Simulation summary

compound & case & theory & remark & result \\
\hline
lone Sn ad-atom on Mo(211) & - & DFT-PBEsol & the same calculation in r2SCAN+rVV10 missed its lab check on metal adatoms & ΔE_ads from the free atom (negative = exothermic) -5.370 eV \\
(10-10) LaCl3 & reaction La* + 3 Cl* + 2 NH3(g) → La vacancy + LaCl(NH2)2(g) + 2 HCl(g) at a top La atom (originally bonded to 8 Cl), surface unit cell of 1.96 nm² & HSE06-D3(BJ)//r2SCAN+rVV10 & r2SCAN+rVV10 missed its lab check on which materials etch & overall reaction energy per atom removed 7.99 eV \\